BaTm$_2$O$_4$ (P$\bar{6}$) by derived from the study of a defect (r2SCAN, against HSE06's band edges), and from the study of self-trapping (r2SCAN, with the carrier's self-interaction removed) => energy change on substituting a proton for a hole -1.00 eV
beta-GaAlO$_3$ by derived from the study of a defect (r2SCAN, against HSE06's band edges), and from the study of self-trapping (r2SCAN, with the carrier's self-interaction removed) => energy change on substituting a proton for a hole -1.30 eV